{"compound": "ScCoPdGa", "space_group": "F-43m, #216", "method": "r²SCAN", "Sc 3d contribution to N(E_F) in states per eV per Sc atom": 0.43, "Co 3d contribution to N(E_F) in states per eV per Co atom": 0.24, "Pd 4d contribution to N(E_F) in states per eV per Pd atom": 0.13, "Ga 4s contribution to N(E_F) in states per eV per Ga atom": 0.025, "Ga 4p contribution to N(E_F) in states per eV per Ga atom": 0.26}